GaZr$_{2}$Te$_{4}$ (P2/m) / r2SCAN+rVV10 / real part of the dielectric function at 633 nm: 4.7 / imaginary part of the dielectric function at 633 nm: 6.5
LiMgPtAl (F$\bar{4}$3m) / DFT-r2SCAN / real part of the dielectric function at 633 nm: -13 / imaginary part of the dielectric function at 633 nm: 3.4
BaCa$_{2}$Au$_{9}$ (R$\bar{3}$m) / DFT-r2SCAN / real part of the dielectric function at 633 nm: -11 / imaginary part of the dielectric function at 633 nm: 8.5
BaPt$_{2}$Al$_{3}$ (Cmcm) / DFT-r2SCAN / real part of the dielectric function at 633 nm: -2.6 / imaginary part of the dielectric function at 633 nm: 17
Ni8Si2P (Immm) / DFT-r2SCAN / real part of the dielectric function at 633 nm: -6.3 / imaginary part of the dielectric function at 633 nm: 19
Ba$_{2}$HfNbN$_{4}$ (P4mm) / DFT-r2SCAN / real part of the dielectric function at 633 nm: 3.8 / imaginary part of the dielectric function at 633 nm: 1.5
La$_{4}$PtAgAu$_{2}$ (R$\bar{3}$m) / DFT-r2SCAN / real part of the dielectric function at 633 nm: -5.3 / imaginary part of the dielectric function at 633 nm: 15
Sc$_{3}$AuGa$_{5}$ (P$\bar{6}$2m) / DFT-r2SCAN / real part of the dielectric function at 633 nm: 11 / imaginary part of the dielectric function at 633 nm: 31
MoZn (P2$_{1}$/m) / DFT-r2SCAN / real part of the dielectric function at 633 nm: 7.1 / imaginary part of the dielectric function at 633 nm: 28
LiPtBe$_{4}$ (F$\bar{4}$3m) / DFT-r2SCAN / real part of the dielectric function at 633 nm: 1.4 / imaginary part of the dielectric function at 633 nm: 7.5
MgPtO$_{2}$ (Cmmm) / DFT-r2SCAN / real part of the dielectric function at 633 nm: -4.0 / imaginary part of the dielectric function at 633 nm: 4.8
Th$_{2}$Pd$_{2}$In (P4/mbm) / DFT-r2SCAN / real part of the dielectric function at 633 nm: -1.7 / imaginary part of the dielectric function at 633 nm: 19
Mg$_{6}$Zn$_{2}$Sn (Immm) / DFT-r2SCAN / real part of the dielectric function at 633 nm: -24 / imaginary part of the dielectric function at 633 nm: 22
LaY$_{3}$Sb$_{4}$ (Cmmm) / r2SCAN+rVV10 / real part of the dielectric function at 633 nm: 8.9 / imaginary part of the dielectric function at 633 nm: 11
Zr$_{2}$CBi (R3m) / DFT-r2SCAN / real part of the dielectric function at 633 nm: 0.10 / imaginary part of the dielectric function at 633 nm: 18
Ta4GeP (P4/mcc) / DFT-r2SCAN / real part of the dielectric function at 633 nm: 5.4 / imaginary part of the dielectric function at 633 nm: 23
Sr$_{2}$Rh$_{4}$PtSn$_{3}$ (P$\bar{4}$m2) / DFT-r2SCAN / real part of the dielectric function at 633 nm: -3.4 / imaginary part of the dielectric function at 633 nm: 16
Ba3Bi2ThO9 (P-3m1) / DFT-r2SCAN / real part of the dielectric function at 633 nm: 2.6 / imaginary part of the dielectric function at 633 nm: 1.3
Cu2Se (C2/m) / r2SCAN+rVV10 / real part of the dielectric function at 633 nm: 8.6 / imaginary part of the dielectric function at 633 nm: 16
Tc$_{2}$H (P$\bar{3}$m1) / DFT-r2SCAN / real part of the dielectric function at 633 nm: 21 / imaginary part of the dielectric function at 633 nm: 30
Sc$_{4}$Mg$_{3}$Pt (P4/mmm) / DFT-r2SCAN / real part of the dielectric function at 633 nm: -3.5 / imaginary part of the dielectric function at 633 nm: 14
Cu2AuGa (P4/mmm) / DFT-r2SCAN / real part of the dielectric function at 633 nm: -12 / imaginary part of the dielectric function at 633 nm: 14
Ba$_{3}$In$_{2}$Sn$_{9}$ (Immm) / DFT-r2SCAN / real part of the dielectric function at 633 nm: -12 / imaginary part of the dielectric function at 633 nm: 24
La$_{2}$Co$_{2}$SnGeC (Cm) / DFT-r2SCAN / real part of the dielectric function at 633 nm: 3.0 / imaginary part of the dielectric function at 633 nm: 17